Computed values

the gas-phase reaction MoOCl4 + Si(OH)(OSiH3)3 → MoO(OH)Cl3 + SiCl(OSiH3)3, second reactant: a molecular model of a lone silanol; surface modeled: silica
functional: transition-state theory with Eckart tunneling on r²SCAN-D4//ωB97X-D3(BJ)
remark: not checked against measurements
decadic logarithm of the reaction rate constant in cm³ per molecule per second at 100 °C in the high-pressure limit: -25.9
decadic logarithm of the reaction rate constant in cm³ per molecule per second at 200 °C in the high-pressure limit: -24.1
decadic logarithm of the reaction rate constant in cm³ per molecule per second at 300 °C in the high-pressure limit: -22.9
decadic logarithm of the reaction rate constant in cm³ per molecule per second at 400 °C in the high-pressure limit: -22.0

gaseous HfCl(OH), name: chloro(hydroxo)hafnium
functional: ωB97M-V//ωB97X-D3(BJ)
Hf 5d component of the MO hosting the attached electron after geometry relaxation of the anion: 94 %
residual weight of the relaxed anion's extra-electron orbital after projecting out the occupied free-atom shells: 6 %
rms radius of the added electron's orbital at the anion equilibrium geometry: 1.6 Å

4H-SiC, Ba_Si, -2 charged defect on a quasi-cubic Si site of the 4H lattice
functional: r²SCAN
distance between Ba and its 3 nearest C neighbours: 2.41 Å
harmonic barium–carbon stretch constant for the 3 closest carbon atoms: 9.0 eV/Å²
distance between Ba and its 4th closest C neighbour: 2.49 Å
Ba–C stretching force constant for the 4th nearest C atom: 8.0 eV/Å²

monoclinic HfO2 (P2_1/c), Mn_Hf, net spin moment: 5 μB for charge +2, 4 μB for charge +1
functional: HSE06
remark: the spin is unsure; the host also self-traps holes; from an extrapolated curve; such barriers missed their lab check, and real ones can be far lower
non-radiative hole-capture barrier by Marcus theory, starting from charge state +1: 0.12 eV

Ir(acac) adsorbed on Ir(111), acac: acetylacetonate
functional: rev-vdW-DF2
maximum C-O bond length within the adsorbate: 1.36 Å

metathesis reaction ZnCl2 + Si2H6 → ZnHCl + SiH3SiH2Cl in the gas phase
functional: PBE0-D3(BJ)//ωB97X-D3(BJ)
remark: not checked against measurements
ΔH‡ (298 K, singlet path, vs. separated reactants): 80.0 kJ/mol

SiH4 on clean Nb(110), coverage 0.81 per nm², reacted: split into SiH (on Nb) and 3 × H (on Nb), 3 Si-H bonds opened
functional: rev-vdW-DF2
remark: the same calculation in r2SCAN+rVV10 missed its lab check
energy of reactive adsorption from the gas phase, negative for exothermic adsorption: -3.54 eV

amorphous oxide with a metal composition of In:Ga:Zn = 2:2:1, O atom (bonded to 2 In, 1 Ga and 1 Zn; to 1 In, 1 Ga and 1 Zn without the defect; 2.41 Å from the defect) at interstitial H (charge -1; as a hydroxyl; nearest metals Zn at 2.2 Å, In at 2.5 Å, In at 2.6 Å, Ga at 2.7 Å and Zn at 2.7 Å)
functional: HSE06 on r²SCAN geometries
remark: such values missed their lab check; a learned potential made the glass; metals trap two of the electrons, and in HSE06 such forms are almost never as stable as charge +1; includes a lasting rearrangement of the glass
¹⁷O quadrupolar coupling constant C_Q: 3.02 MHz

α-cristobalite SiO2(101) terminated by 4.9 non-geminal single silanol groups per nm², reaction O-Hf(C5H5)(NMe2)2* + NH2 → O-Hf(C5H5)(NMe2)(NMeCH2)* + NH3 (hydrogen abstraction by a radical; following O-H* + HfCp(NMe2)3 → O-Hf(C5H5)(NMe2)2* + HNMe2; the grafted Hf is bonded to one O of the surface), in-plane supercell area 1.63 nm²
functional: ωB97M-V//r²SCAN+rVV10
remark: not checked against measurements
adsorption energy before reaction (negative if bound): -0.15 eV
reaction energy after desorption of the gaseous product, relative to the separated reactants: -0.77 eV
energy change from the separated reactants to the separated products, at the energetically preferred site found: -0.80 eV
energy of reaction from isolated reactants to adsorbed products, before any product desorbs: -1.02 eV
energy required to desorb the gaseous product: 0.25 eV

SiClN(CH3)2/t-MoSi2(112) (Si-terminated)
functional: r²SCAN+rVV10//rev-vdW-DF2
remark: the same calculation in rev-vdW-DF2 missed its lab check
formation energy w.r.t. CH4(g), NH3(g), SiH4(g), HCl(g) and H2(g): -0.40 eV

GaH3 → GaH2 + H (gas phase)
functional: ωB97M-V//ωB97X-D3(BJ)
remark: not checked against measurements
bond dissociation energy (BDE) at 0 K: 3.40 eV

diamond cubic Si (Fd-3m), interstitial Au, charge 0, spin 1/2, about Td symmetry, nucleus: Si with 4 Si at 2.36 Å, 4.7 Å from the atom with the most spin, mean of 4 alike
functional: r²SCAN on HSE06 geometries
remark: this charge is never the stable one; probably depends on the cell's size
Voronoi atomic spin population ρ: 0.003 electrons

C2F3 + CF3 dissociation channel of the isolated C3F6 molecule, parent molecule: hexafluoropropene
functional: B2GP-PLYP-D3(BJ)//ωB97X-D3(BJ)
remark: not checked against measurements
bond dissociation energy (BDE) at 0 K: 4.63 eV

reaction Rh(acac)3(g) + 3 AlH3(N(CH3)3)(g) → Rh(s) + 3 AlH2(acac)(g) + 3 N(CH3)3(g) + 3/2 H2(g), acac: acetylacetonate
functional: r²SCAN+rVV10//rev-vdW-DF2
remark: this method missed its lab check, putting depositions too far uphill
E_elec(products) − E_elec(reactants): -3.77 eV
ΔG_rxn (200 °C, each gas at 1 bar): -6.57 eV
ΔG_rxn (300 °C, each gas at 1 bar): -7.09 eV
ΔG_rxn (400 °C, each gas at 1 bar): -7.61 eV

N-for-O substitution in amorphous Ga-Zn oxide with 1 Ga to every 1 Zn, O site originally coordinated by Ga (1.89 Å) and three Zn (1.94, 1.97, 2.05 Å), EF at the CBM, referenced to ½N2 and ½O2
functional: HSE06
remark: a learned potential made the glass; not checked against measurements, and a related check on crystals missed; a single hole may be bound too weakly; one site in one model
charged-state formation energy (q = 0): 4.78 eV

Mo on S's site beside a vacancy of S in the same plane in free-standing monolayer 2H-MoS2
functional: r²SCAN+rVV10
favored charge state with the Fermi energy at the gap centre: 0.00 e

F-43m SiGe containing 7.3×10²⁰ cm⁻³ of Tl_Ge defects (3.12% of Ge sites), ordered alloy, neutral dopants in a periodic supercell, undoped r2SCAN lattice parameters, without SOC
functional: TASK on r²SCAN geometries
remark: not checked against measurements
position of the L conduction-band minimum relative to Ec before doping: 0.541 eV
Δ(EL − Ec) of the L conduction valley on doping: 0.009 eV

LaF3 bulk (P-3c1), etch reaction LaF3(s) + HNMe2(g) → LaF2(NMe2)(g) + HF(g)
functional: r²SCAN+rVV10
energy of the overall reaction per atom removed: 6.07 eV

splitting of adsorbed cyclo[CH(SiCl)CHCHCHCH] into surface-bound Cp and SiCl fragments on the IrSi(011) slab terminated by silicon (cell edges b < a < c)
functional: RPBE//rev-vdW-DF2
remark: not checked against measurements
surface reaction energy ΔE, each adsorbate in its own cell: -0.15 eV

Al(CH2CHCH2)Cl* → AlCl* + CH2CHCH2* on Al/Ir-terminated IrAl(110)
functional: r²SCAN+rVV10//rev-vdW-DF2
remark: the same calculation in rev-vdW-DF2 missed its lab check
ETS − EIS, with the adsorbed reactant as initial state: 0.30 eV

polar o-ZrO2 with 6.25% of the cations replaced by C, cell relaxed to zero stress, single Zr30C2O64 SQS, all units switched together through Pbcm, oxygen penetrating the cation planes
functional: r²SCAN+rVV10
cell volume per cation at the saddle point: 33.62 Å^3
calculated bandgap (at the transition state): 3.99 eV

B3 AlAs, F_As, q = 0, F displaced into an interstitial–vacancy-like geometry, n_def = 1 × 10²⁰ cm⁻³
functional: HSE06 (partly with r²SCAN force constants) + T-matrix and Boltzmann transport
remark: the same calculation in r2SCAN missed its lab check
average inverse relaxation time for phonon-defect scattering at 0.5 THz (force-constant change ΔK only): 0.049 ns⁻¹
average inverse relaxation time for phonon-defect scattering at 1 THz (force-constant change ΔK only): 1.1 ns⁻¹
average inverse relaxation time for phonon-defect scattering at 1.5 THz (force-constant change ΔK only): 12 ns⁻¹
average inverse relaxation time for phonon-defect scattering at 2 THz (force-constant change ΔK only): 120 ns⁻¹
average inverse relaxation time for phonon-defect scattering at 3 THz (force-constant change ΔK only): 79 ns⁻¹
average inverse relaxation time for phonon-defect scattering at 4 THz (force-constant change ΔK only): 91 ns⁻¹

amorphous oxide with a metal composition of In:Ga:Zn = 1:1:4, O atom (bonded to 1 In, 1 Ga and 1 Zn; 2.84 Å from the defect) at interstitial H (charge -1; as H on metal; nearest metals Ga at 1.5 Å, In at 2.3 Å, Zn at 2.5 Å, Zn at 2.5 Å and Zn at 3.1 Å)
functional: HSE06 on r²SCAN geometries
remark: such values missed their lab check; a learned potential made the glass; usually not the lowest form at this charge; includes a lasting rearrangement of the glass
¹⁷O quadrupolar coupling constant C_Q: 3.39 MHz

amorphous InGaZnO4 with a low mass density of 5.24 g cm⁻³, O atom (bonded to 2 In and 1 Ga; 2.70 Å from the defect) at an O vacancy holding two H (charge 0; as two H on metals; the missing O was bonded to 2 Ga and 1 Zn; nearest metals Ga at 1.9 Å, Zn at 2.1 Å, Ga at 2.2 Å, In at 3.4 Å and Ga at 3.7 Å)
functional: HSE06 on r²SCAN geometries
remark: such values missed their lab check; a learned potential made the glass
¹⁷O quadrupolar coupling constant C_Q: 5.90 MHz

two-atom system of uncharged He and Pd in free space, classical trajectories on the repulsive branch of the lowest potential curve found, at the stated c.m. energy
functional: scalar-relativistic MP2
remark: not checked against measurements
elastic momentum-transfer cross section Qm at 100 eV: 1.50 Å²
elastic momentum-transfer cross section Qm at 300 eV: 0.788 Å²
elastic momentum-transfer cross section Qm at 1000 eV: 0.336 Å²
elastic momentum-transfer cross section Qm at 3000 eV: 0.121 Å²

reaction Si3H8* → SiH3SiH2* + SiH3* on Si-terminated C54-TiSi2(111) precovered with 10.3 Cl per nm², slab cell with a surface area of 1.36 nm²
functional: rev-vdW-DF2
remark: not checked against measurements; the surface itself rearranges; the layer rearranges into a lower form than its reference; an adsorbed state may be short-lived; it may split as it lands; the layer rearranges into a higher form than its reference, and a lower one may exist; the layer has a lower arrangement that the search missed; may include a further rebuilding of the surface
surface reaction energy ΔE, each adsorbate in its own cell: 0.20 eV

gaseous MgBr2, name: magnesium dibromide
functional: ωB97X-D3(BJ)
Mg–Br distance (center to ligand): 2.312 Å
Br-Mg-Br bond angle: 180 deg

scission of PH* to H* + P* on MnP-structured RhSi(011) with Si termination (axes b < a < c)
functional: harmonic transition-state theory on optB88-vdW//rev-vdW-DF2
remark: the same calculation in rev-vdW-DF2 missed its lab check on barriers
lg(k_fwd/s⁻¹) at 200 °C: 7.6
lg(k_fwd/s⁻¹) at 300 °C: 8.6
lg(k_fwd/s⁻¹) at 400 °C: 9.3
log₁₀(k_−1/s⁻¹), reverse step, per site with θ = 1 for each reacting adsorbate, T = 300 °C: 7.3

Ga0.75Sc0.25N (wurtzite), La content 8.33% of cation sites, no applied stress, one quasirandom Ga32Sc12La4N48 supercell, lowest-energy route found for polarity inversion of 48 f.u., path unconstrained
functional: HSE06 on r²SCAN+rVV10 geometries
remark: not checked against measurements
switching barrier Eb: 66.6 meV per formula unit

Ru(0001) slab with an ordered (2×2) overlayer of O adatoms in threefold hcp positions (¼ monolayer), Ru atom (in C14H17Ru; bonded to 10 C) of the adsorbed product of the step Ru(EtCp)2 → C14H17Ru* + H* (Ru(EtCp)2 dissociates at a C-H bond of an ethyl's CH3), at a coverage of 0.99/nm²
functional: r²SCAN ΔSCF on r²SCAN+rVV10 geometries
remark: its lab check passed, but had no case like this; the product may have lower forms; less sure for a transition metal in a compound
Fermi-referenced Ru 3d5/2 XPS binding energy calibrated to a single measured peak: 280.15 eV
XPS chemical shift of Ru 3d5/2 from the substrate component: 0.16 eV
Ru 3d5/2 XPS shift due to initial-state effects, measured from the substrate's own peak: -1.31 eV
relaxation contribution to the Ru 3d5/2 chemical shift with respect to the substrate peak: 1.47 eV

gaseous Li(allyl), name: (allyl)lithium
functional: ωB97X-D3(BJ)
shortest centre–ligand Li–C bond distance: 2.025 Å
max. central atom-ligand distance d(Li-C): 2.067 Å

amorphous Si3N4 with areal densities of 4.3 × 10¹⁴ NH2/cm² and 4.3 × 10¹⁴ NH/cm², surface N atom (bonded to 3 Si, and to Hf of the adsorbate; 1.5 Å below the adsorbate-free surface's top heavy atom) beside intact adsorbed Hf(OMe)4, at a coverage of 0.86/nm²
functional: r²SCAN ΔSCF on r²SCAN+rVV10 geometries
remark: its lab check passed, but had no case like this; one small patch, and a learned potential made the glass; the surface is metastable, as it has a lower form
N 1s BE (vs. E_vac of the adsorbate-free surface, one-point calibration to experiment): 401.64 eV
XPS chemical shift of N 1s from the substrate component: 0.62 eV
N 1s XPS shift due to initial-state effects, measured from the substrate's own peak: 0.86 eV
relaxation contribution to the N 1s chemical shift with respect to the substrate peak: -0.24 eV